1. tetragonal RhMoZrHf (P4mm): GGA-PBEsol near-Fermi-level density of states (DOS, window half-width ≈ 0.4 eV) 0.777 states/eV per atom
2. Cu2ZnGeTe3Se (Cm): GGA-PBEsol volume 25.2 Å³ per atom
3. tetragonal CdMg<sub>2</sub>CaTe<sub>2</sub>Se<sub>2</sub> (I4/mmm): DFT-LDA bulk modulus K 59 GPa
4. MgAg2GeO4 (I-4), (100) surface, 10.0 Å film: HSE calculated lowest direct band-gap energy E<sub>dir</sub> 2.087 eV
5. orthorhombic HgBa<sub>2</sub>AsP (Cmc2<sub>1</sub>): M06-SX (remark: doubtful: it includes the strain energy of another functional's geometry) formation energy referenced to the Cmc21 phases of Ba<sub>2</sub>HgAs<sub>2</sub> and Ba<sub>2</sub>HgP<sub>2</sub> -4.016 meV/atom
6. monoclinic RuBa<sub>2</sub>O<sub>2</sub>Se<sub>2</sub>(0 1 0) (C2/m), 10.0-Å-thick slab: HSE12s E<sub>vac</sub> − E<sub>VBM</sub> 3.37 eV
7. hexagonal Ba<sub>2</sub>Zn<sub>2</sub>SiSn(11-20) (P-6m2), 9.0-Å-thick slab: r²SCAN average nearest-neighbor distance 2.753 Å, distance between the top and bottom atomic planes of the slab 7.353 Å, separation of the closest pair of atoms 2.377 Å
8. BaTiO3 (P21/m), (001) surface, 18.9 Å film: HSE electron affinity 0.94 eV; vs lab value: BaTiO3 (P4mm): electron affinity = 3.82 eV
9. monoclinic ZrY<sub>2</sub>CaAs<sub>4</sub> (P2/m), La incorporated on the Ca sublattice, 1-in-4 replacement: r2SCAN+D3(BJ)-ATM ΔE<sub>sub</sub> -0.77 eV
10. orthorhombic Zn<sub>6</sub>RuIrLa<sub>8</sub> (Cmmm): PET-OMat-S (machine-learned potential) E<sub>f</sub> -0.34 eV/atom
11. tetragonal GaPtV(1 1 0) (I4mm), 9.8-Å-thick slab: r2SCAN+SOC vacuum work function 4.50 eV
12. CuAgAs2O4 (P1): r²SCAN average bond length from Ag to its 4 closest atoms 2.386 Å
13. monoclinic In<sub>3</sub>YMg<sub>2</sub> (C2/m), Zn incorporated on the In sublattice (next to 4 In, 4 Mg and 4 Y), 1-in-18 replacement: GGA-PBEsol near-Fermi-level density of states (DOS, window half-width ≈ 0.4 eV) 0.405 states/eV per atom
14. Na2MnGeO4 (Pc), Fe substituting for Mn, 1 in 4: BEEF-vdW total spin magnetic moment of the cell 19.07 μB, largest local magnetic moment (spin contribution) 4.392 μB
15. monoclinic Mo<sub>2</sub>AsS<sub>2</sub> (P2<sub>1</sub>/m): r2SCAN+SOC near-Fermi-level density of states (DOS, window half-width ≈ 0.2 eV) 0.322 states/eV per atom
16. SrCaScAg4Ge3 (I212121): r²SCAN density 6.281 g/cm³, average nearest-neighbor distance 2.761 Å, lattice parameter a 6.008 Å, unit-cell edge length b 6.008 Å, c-axis length 24.08 Å, average bond length from Ca to its 12 closest atoms 3.316 Å